Computed values

Compound	Space group	Theory	GaAl5As4Sb2–GaAl5P4Sb2 mixing energy (P3m1 endmembers as reference) [meV atom⁻¹]
Ga2Al10As7PSb4	Cm, monoclinic	optPBE-vdW	4.403